When orthorhombic SrPd<sub>2</sub>Ga<sub>3</sub> (space group Cmcm) is calculated with r2SCAN meta-GGA, the calculated E<sub>gap</sub> is 0.00 eV.
When rhombohedral SrCa<sub>2</sub>WO<sub>6</sub> (space group R3) is calculated with r2SCAN meta-GGA, the calculated E<sub>gap</sub> is 3.97 eV.
We ran r2SCAN meta-GGA on rhombohedral LaNiSi<sub>2</sub> (space group R-3m) and found that its calculated E<sub>gap</sub> is 0.00 eV.
We ran HSE06 hybrid DFT on Ti3VS6 (space group P-31c) and found that its calculated E<sub>gap</sub> is 0.20 eV. As measured, V0.3333TiS2 (alloy) has a band gap of 0 eV (a metal, no gap).
We ran r2SCAN meta-GGA on cubic V<sub>7</sub>Ni (space group Im-3m) and found that its calculated E<sub>gap</sub> is 0.00 eV.
We ran HSE06 hybrid DFT on Na2Li2ZnTeO6 (space group C2) and found that its calculated E<sub>gap</sub> is 4.44 eV.
We ran r2SCAN meta-GGA on rhombohedral CaIr<sub>3</sub>Si<sub>7</sub> (space group R-3c) and found that its calculated E<sub>gap</sub> is 0.00 eV.
We ran r2SCAN meta-GGA on Y2IrAgAl4 (space group Amm2) and found that its calculated E<sub>gap</sub> is 0.00 eV.
We ran HSE06 hybrid DFT on RbPSe2S (space group Immm) and found that its calculated E<sub>gap</sub> is 2.00 eV.
We ran r2SCAN meta-GGA on tetragonal Mg<sub>2</sub>Pd<sub>5</sub>InSi<sub>2</sub> (space group P4/mbm) and found that its calculated E<sub>gap</sub> is 0.00 eV.
When La3In4 (space group Cmcm) is calculated with r2SCAN meta-GGA, the calculated E<sub>gap</sub> is 0.00 eV.
When monoclinic KAcSnSe<sub>3</sub> (space group P2<sub>1</sub>/m) is calculated with r2SCAN+rVV10, the calculated E<sub>gap</sub> is 1.19 eV.